{"formula": "NbCuGa2", "sg": "P4/mmm", "case": "(111) facet", "xc": "RPBE", "ΔE_H (RPBE) [eV]": -0.43}
{"formula": "LiAlSnO4", "sg": "Imma", "case": "(001) facet, different surface termination", "xc": "r2SCAN", "surface energy σ [J/m2]": 1.42}
{"formula": "LiCl·H2O", "sg": "Amm2", "xc": "r2SCAN", "calculated Eg^dir [eV]": 5.69}
{"formula": "NaYS2 (sodium yttrium sulfide)", "sg": "R-3m", "xc": "r²SCAN+rVV10", "E_form [eV/atom]": -2.16}